First-principles data

When the (31$\bar{1}$) face of monoclinic Zr$_{4}$Al$_{2}$S (space group No. 12) is calculated with r2SCAN meta-GGA, the work function is 3.94 eV.